Cl on O's site in amorphous InGaZnO4 of low density (5.24 g/cm³) (at an O site originally bonded to Zn at 1.99 Å, Zn at 2.00 Å, In at 2.05 Å, In at 2.16 Å, Fermi level at the conduction band minimum, against ½Cl2 and ½O2) was studied in DD-PBE0 (remark: a learned potential made the glass; not checked against measurements; one site in one model; the ion has left its site, so it's more like an interstitial near a neutral vacancy), where its formation energy (charge -1) equals 2.24 eV.
Within HISS, an N vacancy near the interface of Si2N2O on Si(001) (3.2 Å into the amorphous Si2N2O from interface 2, at a site bonded to 3 Si, Fermi level at the VBM of Si, against N2 molecules) (remark: one site in one model; not checked against measurements) is found to have a formation energy (charge +1) of 2.91 eV, a formation energy (charge 0) of 4.45 eV and a formation energy (charge -1) of 5.56 eV.
Within HISS, a missing O atom near the SiO2-on-Si3N4 interface (a-SiO2 side, 1.4 Å from interface 2, site with 2 Si nearest neighbors, Fermi level at the valence band maximum of a-Si3N4, O2 molecule reference) (remark: one site in one model; not checked against measurements) is found to have a formation energy (charge +2) of 4.45 eV and a formation energy (charge +1) of 5.55 eV.
Within r2SCAN+rVV10//rev-vdW-DF2, the TiBr/TiSi(210) adsorption system (Si-terminated surface, crystal axes chosen so that b < c < a) (remark: the same calculation in rev-vdW-DF2 missed its lab check) is found to have a formation energy (against Ti(s), HBr(g) and H2(g)) of -1.75 eV.
interstitial H near the interface of Al2O3 on As-terminated In0.5Ga0.5As(001) (1.6 Å into the In0.5Ga0.5As from interface 2, the lower As-terminated (001) face of In0.5Ga0.5As against Al2O3, bonded to 1 As at charge +1, bonded to 1 As at charge -1, Fermi level at the VBM of In0.5Ga0.5As, against H2 molecules) was studied in r²SCAN (remark: one site in one model; not converged with the cell's size; not checked against measurements), where its formation energy (charge -1) equals 0.72 eV.
F at an interstitial site in amorphous In-Ga-Zn oxide (In:Ga:Zn = 4:2:3 at. ratio) (fluoride site at q = -1, bond lengths F–In 2.25 and 2.28 Å, F–Zn 2.29 Å, EF at the CBM, relative to ½F2) was studied in HSE06 (remark: a learned potential made the glass; not checked against measurements; one site in one model), where its formation energy (charge -1) equals -3.03 eV.
Within optB88-vdW//rev-vdW-DF2, the COH adsorbate on the Al/Ni-terminated NiAl(110) facet (remark: the same calculation in rev-vdW-DF2 missed its lab check) is found to have a formation energy (against CH4(g), H2O(g) and H2(g)) of 2.20 eV.
Within optB88-vdW//rev-vdW-DF2, atomic H adsorbed on Al-terminated θ-CuAl2(001) precovered with 6.8 CH3 per nm² (periodic surface cell of 1.46 square nanometres) (remark: the same calculation in rev-vdW-DF2 missed its lab check on clean surfaces; the surface itself rearranges) is found to have a formation energy (against H2(g)) of -0.16 eV and a change in adsorption energy from the clean surface (positive if weaker) of -0.02 eV.
CH2OH(ads) on nitrogen-terminated ε-TaN(10-11) was studied in RPBE//rev-vdW-DF2 (remark: the same calculation in rev-vdW-DF2 missed its lab check), where its formation energy (against CH4(g), H2O(g) and H2(g)) equals 0.87 eV.
Within r²SCAN, chlorine substituting for oxygen in amorphous indium gallium oxide with In:Ga = 1:1 (O site, d(O–Ga) = 1.88, 1.90 Å and d(O–In) = 2.18 Å in the pristine structure, EF = E_CBM, chemical potentials from ½Cl2 and ½O2) (remark: a learned potential made the glass; not checked against measurements; one site in one model; may include the glass's own relaxation) is found to have a formation energy (charge +1) of 2.13 eV and a formation energy (charge -1) of 4.12 eV.
an interstitial O2 molecule in amorphous Ga-Zn oxide (Ga:Zn = 1:5) (at a site beside a void where it rests at charge 0 as a triplet O2 molecule, with O bonded to Zn at 2.40 Å, and O bonded to no metal, Fermi level at the conduction band minimum, against O2 gas) was studied in HSE06 (relaxed in HSE06) (remark: a learned potential made the glass; not checked against measurements, and a related check on crystals missed; without dispersion; one site in one model), where its formation energy (charge 0) equals 0.89 eV, its formation energy (charge -1) equals -0.26 eV and its formation energy (charge -2) equals -1.01 eV.
Within HSE06 (relaxed in HSE06), an interstitial N2 molecule in amorphous In-Zn oxide (In:Zn = 1:5) (at a site beside a void where it rests at charge 0 as an N2 molecule, with N bonded to Zn at 2.26 Å, and N bonded to Zn at 2.44 Å, Fermi level at the conduction band minimum, against N2 gas) (remark: a learned potential made the glass; not checked against measurements; without dispersion; one site in one model; includes a lasting rearrangement of the glass) is found to have a formation energy (charge 0) of 1.70 eV.